[SbCl(OH)3]⁻ dissolved in water, SS-4 geometry, singlet spin state by ωB97M-V/SMD//B3LYP-D4 with no outer waters => WBO(Sb–Cl) 0.28, lowest Sb–hydroxide bond order (Wiberg) 0.63, highest WBI among the Sb–OH bonds 0.66